crystal, space group, system, experimental value, theory, result
Zn2SeTe, #156, -, -, SevenNet-0 (machine-learned potential), Voigt–Reuss–Hill shear modulus 14.31 GPa; E_Hill 38.89 GPa; elastic constant C11 65.98 GPa; elastic constant C12 38.66 GPa; elastic constant C13 30.31 GPa; elastic constant C33 83.28 GPa
tantala, #65, "+2% biaxial strain in the (100) plane, other dimensions held", unstrained Ta2O5 (phase not stated): band gap = 3.9 eV, HSE06@PBE, calculated band gap 3.90 eV
MoMn, #221, -, -, MACE-MPA-0 (machine-learned potential), relative energy E_rel (reference: Cmmm structure) 15.79 meV atom⁻¹
BiSbSeTe2, #160, "+1.5% biaxial strain in the (0001) plane, other dimensions held", -, PBE+D3(BJ), lowest zone-centre optic mode frequency (negative when imaginary) 42.63 cm⁻¹